With PBE+D4, we obtain for zinc oxide(101̄0) (8.5 Å film) (remark: doubtful: it includes the strain energy of another functional's geometry) a surface energy γ of 1.09 J/m².

With PBE, we obtain for HfZr₄Se₁₀(0001) in R3̄m (15.0 Å film) (remark: doubtful: it includes the strain energy of another functional's geometry) a surface energy γ of 0.53 J/m².

Calculations on Cd₃Se₂Te(101̄0) in P6₃mc (3.8 Å film) with PBE+D3(BJ) (remark: doubtful: it includes the strain energy of another functional's geometry) yield a surface energy γ of 0.34 J/m².

With PBEsol, we obtain for ZnSnPAs(112̄0) in R3m (4.1 Å film) (remark: doubtful: it includes the strain energy of another functional's geometry) a surface energy γ of 0.51 J/m².

Calculations on B2 AgCd(110) (11.7 Å film) with LDA (remark: doubtful: it includes the strain energy of another functional's geometry) yield a surface energy γ of 1.07 J/m².

With vdW-DF-cx, we obtain for Ni₃Sn₂Sb₂(001) in C2/m (15.1 Å film) (remark: doubtful: it includes the strain energy of another functional's geometry) a surface energy γ of 1.08 J/m².

With PBE, we obtain for thallium antimony telluride(112̄0) in R3̄m (11.2 Å film) a surface energy γ of 0.30 J/m².

With PBEsol, we obtain for the (10-10) surface of cinnabar CdTe in P3121 (5.2 Å film) a surface energy γ of 0.31 J/m².

Calculations on CoNiGeSi(010) in Pmc2₁ (5.8 Å film) with PBEsol yield a surface energy γ of 2.27 J/m².

With PBE, we obtain for PdTeSe(112̄0) in P3m1 (9.8 Å film) a surface energy γ of 0.53 J/m².

Calculations on Cd₄SSeTe₂(112̄0) in R3m (11.0 Å film) with Stillinger-Weber (force field) yield a surface energy γ of 0.64 J/m².

With r²SCAN, we obtain for RuC₂(100) in Pmmn (6.4 Å film) a surface energy γ of 3.16 J/m².

Calculations on HfTiSi₄(110) in F222 (4.2 Å film) with PBE (remark: doubtful: it includes the strain energy of another functional's geometry) yield a surface energy γ of 1.85 J/m².

With SevenNet-l3i5 (machine-learned potential), we obtain for the (110) surface of rock-salt SrSe in Fm-3m (13.2 Å film) a surface energy γ of 0.70 J/m².

With RPBE, we obtain for polar orthorhombic zirconia(100) (10.6 Å film) (remark: doubtful: it includes the strain energy of another functional's geometry) a surface energy γ of 0.88 J/m². Measurements on ZrO2 (monoclinic, P21/c) find a mean surface energy of 1.9 J/m² (surface enthalpy, derived from calorimetric data).

Calculations on the (11-20) surface of Sn2GeSeTe2 in P3m1 (6.5 Å film) with PET-OMAD-S (machine-learned potential) yield a surface energy γ of 0.47 J/m².